DFT results

TiNbV4 in F-43m was studied in DFT-PBEsol, where its density of states within about 0.4 eV of the Fermi level equals 1.574 states/eV per atom. Within PBEsol+D3(BJ), InGa4Bi in F-43m is found to have a density of states within about 0.4 eV of the Fermi level of 0.463 states/eV per atom. Within HISS, Ag-site Cu (Cu_Ag) in Ca3Pd2Ag in P4/mmm (1 of 4 replaced) is found to have a density of states within about 0.4 eV of the Fermi level of 0.319 states/eV per atom. Within DFT (r2SCAN), a neutral Mn vacancy (12-fold site) in TiMn12 in C2/m (26-atom cell) is found to have a density of states within about 0.4 eV of the Fermi level of 1.256 states/eV per atom. Within hybrid DFT (HSE06), a neutral In antisite on the Sn site (In_Sn) in Y2In5Sn in Pbam (32 atoms per supercell) is found to have a density of states within about 0.4 eV of the Fermi level of 0.359 states/eV per atom. S-site Se (Se_S) in NiAs-type TiS (1 of 18 replaced) was studied in hybrid DFT (HSE06), where its density of states within about 0.4 eV of the Fermi level equals 0.376 states/eV per atom. Co-site Mn (Mn_Co) in CoNiAs in F-43m (1 of 8 replaced) was studied in DFT (r2SCAN), where its density of states within about 0.4 eV of the Fermi level equals 0.596 states/eV per atom. Within DFT-PBEsol, S substituting for N (next to 5 Hf and 1 Zr) in Hf5ZrC3N3 in Amm2 (16.7% S) is found to have a density of states within about 0.4 eV of the Fermi level of 0.229 states/eV per atom. Within DFT (r2SCAN), CaRh3Sn2 in P6mm is found to have a density of states within about 0.4 eV of the Fermi level of 0.470 states/eV per atom. Ni5Ru3Si12 in C222 was studied in DFT (r2SCAN), where its density of states within about 0.4 eV of the Fermi level equals 0.453 states/eV per atom. Al-site Ga (Ga_Al) (next to 10 Al and 3 Co) in Co2Al5 in P63/mmc (1 of 20 replaced) was studied in DFT (LDA), where its density of states within about 0.4 eV of the Fermi level equals 0.284 states/eV per atom. Within HSE12s, Si2CGe in Pmc21 is found to have a density of states within about 0.4 eV of the Fermi level of 0.044 states/eV per atom. In-site Ag (Ag_In) in CePd2In in P63/mmc (1 of 8 replaced) was studied in DFT (r2SCAN), where its density of states within about 0.4 eV of the Fermi level equals 0.859 states/eV per atom, its spin polarisation near the Fermi level equals 41.15 %, its net spin moment of the cell equals 7.787 μB and its largest spin moment on one atom equals 0.870 μB. A neutral Y-site vacancy (V_Y) in Mg3Y3CuZnAl in P-6 (27 atoms per supercell) was studied in DFT (LDA), where its density of states within about 0.4 eV of the Fermi level equals 0.761 states/eV per atom. Within hybrid DFT (HSE06), Ti2Pt6Cu3Ag in Cm is found to have a density of states within about 0.4 eV of the Fermi level of 0.306 states/eV per atom and an energy of mixing from TiPt3Ag2 and TiPt3Cu2 in the Cmmm structure of 16.09 meV/atom. Sr3Pt4Zn4 in Immm was studied in AM05 (remark: doubtful), where its density of states within about 0.4 eV of the Fermi level equals 0.339 states/eV per atom. Within hybrid DFT (HSE06), Ni3Ge2 in P2/c is found to have a density of states within about 0.4 eV of the Fermi level of 0.335 states/eV per atom. L12 VIr3 was studied in SG4, where its density of states within about 0.4 eV of the Fermi level equals 0.684 states/eV per atom. Within r2SCAN+rVV10, Pt-site Ni (Ni_Pt) in BaPtCu in P-6m2 (1 of 8 replaced) is found to have a density of states within about 0.4 eV of the Fermi level of 0.431 states/eV per atom. Sn-site In (In_Sn) in NbSnS2Se2 in P-3m1 (1 of 4 replaced) was studied in r2SCAN+rVV10, where its density of states within about 0.4 eV of the Fermi level equals 0.371 states/eV per atom. Pt-site Be (Be_Pt) in Cu3Au-type Pt3Sn (Be doping level: 4.17%) was studied in DFT-PBEsol, where its density of states within about 0.4 eV of the Fermi level equals 0.327 states/eV per atom. Within DFT (LDA), Sb-site In (In_Sb) in AuSb in Pnma (1 of 16 replaced) is found to have a density of states within about 0.4 eV of the Fermi level of 0.376 states/eV per atom. IrMoO5 in Amm2 was studied in DFT (LDA) (remark: doubtful), where its density of states within about 0.4 eV of the Fermi level equals 0.372 states/eV per atom. SrMg6Al2 in P4/mmm was studied in optB88-vdW, where its density of states within about 0.4 eV of the Fermi level equals 0.454 states/eV per atom. Rh-site Cd (Cd_Rh) in L12 TaRh3 (1 of 24 replaced) was studied in DFT-PBEsol, where its density of states within about 0.4 eV of the Fermi level equals 0.603 states/eV per atom. YTaAl in P4/nmm was studied in OFR2, where its density of states within about 0.4 eV of the Fermi level equals 0.846 states/eV per atom. Co-site Ir (Ir_Co) (next to 6 Co, 3 Cu and 3 Ni) in Co4NiCu2 in R3m (Ir doping level: 6.25%) was studied in DFT-PBEsol, where its density of states within about 0.4 eV of the Fermi level equals 1.028 states/eV per atom, its spin polarisation near the Fermi level equals -56.66 %, its net spin moment of the cell equals 26.45 μB and its largest spin moment on one atom equals 1.674 μB. A neutral Cu-site vacancy (V_Cu) (9-fold site) in AgCu2Al in P4mm (32 atoms per supercell) was studied in PBEsol+D3(BJ), where its density of states within about 0.4 eV of the Fermi level equals 0.278 states/eV per atom. Within BEEF-vdW, Sn-site Bi (Bi_Sn) in Ba2ScSnO6 in Fm-3m (1 of 4 replaced) is found to have a density of states within about 0.4 eV of the Fermi level of 0.667 states/eV per atom. A neutral Pb-site vacancy (V_Pb) in Zr5Pb3Te in P63/mcm (36 atoms per supercell) was studied in DFT-PBEsol, where its density of states within about 0.4 eV of the Fermi level equals 0.635 states/eV per atom. Within hybrid DFT (HSE06), Pd-site Li (Li_Pd) (4-fold site) in ScPd7Ga2 in I4/mmm (Li doping level: 7.14%) is found to have a density of states within about 0.4 eV of the Fermi level of 0.204 states/eV per atom. Cd substituting for Sn (site 1 of 2) in Ni8AgCu4Sn3 in Pmmm (1 in 6) was studied in DFT-PBEsol, where its density of states within about 0.4 eV of the Fermi level equals 0.512 states/eV per atom.